Calculated properties

According to HSE06+D3, NbI3Br (C2/m, #12) has an average distance between Nb and its 7 nearest neighbours of 2.774 Å.